| Formula | Symmetry | Case | Method | Remark | Result |
|---|---|---|---|---|---|
| Hg6S3Se2Te | #115 | - | DFT-PBEsol | - | G_VRH 13.03 GPa; E_Hill 36.14 GPa; elastic stiffness coefficient c11 79.74 GPa; elastic stiffness coefficient c12 33.65 GPa; elastic stiffness coefficient c13 47.75 GPa; elastic stiffness coefficient c33 63.01 GPa |
| InPd6Sb | #187 | - | PBEsol+DMFT | - | computed energy gap 0.00 eV |
| InBSb2 | #115 | - | DFT (LDA) | - | formation enthalpy 0.38 eV per atom |
| Bi4PbSnCd2 | #82 | - | SCAN | doubtful: it includes the strain energy of another functional's geometry | energy of mixing ΔE_mix (reference states: CdSnBi2 and CdPbBi2, both in space group I-42d) -0.499 meV per atom |
| Ta4C2SiGe | #187 | - | DFT-HSE06 | - | elastic stiffness coefficient c33 366.2 GPa; elastic stiffness coefficient c44 209.3 GPa; Hill-averaged Poisson ratio 0.273; polycrystalline longitudinal elastic wave velocity vl 5.600 km/s; transverse sound velocity vt of the polycrystalline aggregate 3.128 km/s; θD^el 431.6 K |
| Sn3TiTe4S4 | #10 | - | r2SCAN+rVV10 | - | computed energy gap 0.00 eV |
| Ge3Si6C | #8 | under uniaxial strain of -3% in the [001] direction | GFN1-xTB (tight binding) | - | computed energy gap 0.19 eV |
| AlGaPSb | #115 | - | DFT-HSE06 | doubtful: it includes the strain energy of another functional's geometry | formation enthalpy -0.36 eV per atom |
| Ga2PtPdCa | #119 | - | DFT-PBEsol | - | ρ(300 K) 18.8 μΩ-cm |
| Ti3Zr3Ge2P | #189 | - | vdW-DF3-opt2 | - | computed energy gap 0.00 eV |
| NbCaSbO6 | #8 | - | r2SCANh | - | computed energy gap 4.41 eV |
| Al2NiZn3La2 | #156 | - | DFT-HSE06 | - | N(E) within ~0.2 eV of EF 0.557 states/eV per atom |
| RuTi5 | #65 | - | DFT-HSE06 | - | V/N 16.2 Å³ per atom |
| Pt2MoW | #123 | - | DFT-HSE06 | doubtful: it includes the strain energy of another functional's geometry | energy difference ΔE with respect to the Pmm2 phase 90.44 meV per atom |
| GaAu2Mn | #225 | under uniaxial strain of +2.4% in the [110] direction | DFT-r2SCAN | without LO-TO splitting | top zone-centre optical mode 169 1/cm |
| MoZr2HfN4 | #156 | - | DFT-r2SCAN | - | V/N 11.4 Å³ per atom |